{"formula": "CuNbSe2", "sg": "Pnnm", "case": "compare: mixture", "xc": "RPBE", "volume V from the Hammer–Hansen–Nørskov functional (RPBE) [A^3/atom]": 19.60, "ΔEf (RPBE) [eV/atom]": -0.530}